Task: estimate the TPSS result for V4InC3 (P6_3/mmc).
Answer: density of states within about 0.4 eV of the Fermi energy 0.462 states/eV per atom

Task: estimate the HSE06@PBE result for In2AlN3 (Imm2).
Answer: calculated band-gap energy 1.6 eV

Task: estimate the DFT-PBEsol result for O3-NaCrO2 (R-3m) (-2% uniaxial strain along [1-100]) (remark: not the ground state; without LO-TO splitting).
Answer: highest Γ-point phonon frequency 557 cm-1

Task: estimate the DFT-r2SCAN result for In2GaTe2Se (Immm).
Answer: volume 27 Å³ per atom

Task: estimate the vdW-DF2 result for InBN2 (Pmm2).
Answer: calculated band-gap energy 0.4 eV

Task: estimate the DFT-PBEsol result for In3Al4P3As4 (R3m) (uniaxial strain ε = +0.8% along [0001]).
Answer: a-axis length 4.061 Å, cell parameter along the c axis 70.52 Å, volumetric mass density 4.178 g/cc, nearest-neighbor distance averaged over all atoms 2.461 Å, minimum first-shell coordination distance d_min of P 2.363 Å and longest P–X distance (X = first-shell neighbor) 2.563 Å

Task: estimate the MACE-MPA-0 (machine-learned potential) result for AgCu4NiSn2 (Amm2) (+0.5% equibiaxial strain in (100)).
Answer: energy difference ΔE with respect to the unstrained lattice 0.284 meV/atom and average in-plane normal stress (+ tensile, − compressive) 0.594 GPa

Q: What does GW (G0W0@PBE) give for AuCuO (Cmme) (remark: doubtful: the step to a band edge, which was taken from another method's bands, may not hold here)?
A: The calculated band-gap energy is 0.3 eV.